DFT results

crystal & theory & remark & distance between the newly bonded Ta and Si atoms in the first product [Å] & Ta-Si Mayer BO (bond formed, product 1) & Hirshfeld charge q(Ta) in the first product [e] \\
\hline
the gas-phase silylation TaBr5 + SiH2Cl2 → Ta(SiHCl2)Br4 + HBr & ωB97X-D3(BJ) & an atom bridges the metal and another atom in the product & 2.55 & 0.86 & 0.37 \\